Hf2TiN2 [C2/m, no. 12] / r2SCAN / mean atomic volume: 13 Å^3/atom
LaZnAl [Imm2, no. 44], (100) slab, 4.6 Å thick film / r2SCAN / mean density of states in a window of roughly ±0.2 eV centred on EF: 1.039 states/eV per atom
In2Al5P2As5 [R3m], S substituting for As (site 1 of 5), 1 in 20 / r2SCAN / unit-cell parameter a: 4.059 Å / length of lattice vector c: 69.41 Å / average distance from the impurity site to the 4 nearest atoms: 2.478 Å / relative change in volume per atom: -0.435 %
Pd3Cu4 [R-3, no. 148] / LDA (remark: doubtful: the average over energy may be far from the value at the Fermi level itself, and can even change the other way) / mean density of states in a window of roughly ±0.4 eV centred on EF: 0.566 states/eV per atom
BiAlO3, (001) film, about 10 Å thick (on the ordered crystal's own axes), with Y for the outermost Bi / PBEsol / CBM depth below vacuum: 2.7 eV
InAl8 [I4/mmm], (001) surface, 6.0 Å film / TASK (remark: doubtful) / mean density of states in a window of roughly ±0.2 eV centred on EF: 0.406 states/eV per atom
shandite-type Pd3Pb2Se2, Ge_Pb (6-fold site), substitution level 1/8 / r2SCAN+SOC / mean density of states in a window of roughly ±0.4 eV centred on EF: 0.373 states/eV per atom
InAlAsSb [P3m1, no. 156], (11-20) slab, 6.5 Å thick film / HSE06 / surface formation energy: 0.5 J m-2
D022 Pd3In, Si_Pd (site 2 of 2), substitution level 1/24 / PET-OMat-S (machine-learned potential) / ΔE_sub: 0.3 eV
Pd3AuSn2Sb6 [R-3, no. 148], (0001) slab, 11.3 Å thick film / HSE06 / calculated bandgap: 0.0 eV
BaNiO3 [P63mc, no. 186], Re_Ni, substitution level 1/6 / PBEsol / total spin moment per cell: 3 μ_B / maximum site-projected spin moment: 1.072 μ_B
TiMnIrSn [F-43m, no. 216], (110) slab, 6.5 Å thick film / HSE06 (remark: doubtful) / maximum site-projected spin moment: 4.363 μ_B
A15 Mo3Ir, Ga_Mo, substitution level 1/24 / HSE06 (remark: doubtful: the cells may differ in a second way, such as a distortion that only some of them made, so their differences needn't come from the stated change) / ΔE_sub: -0.6 eV
Ca2AlF8, film, in (100) orientation,, slab thickness of about 13 Å, indexed in the ordered cell, Ca atoms nearest the surface replaced with Mg / HSE06 / calculated bandgap: 0.0 eV
EuRhAl4Si2 [P4/mmm, no. 123] / HISS / mean density of states in a window of roughly ±0.4 eV centred on EF: 0.182 states/eV per atom / spin polarization near EF: 4.78 % / maximum site-projected spin moment: 6.941 μ_B
Ir3Rh2Cu2 [Imm2, no. 44] / HSE06 / calculated bandgap: 0.0 eV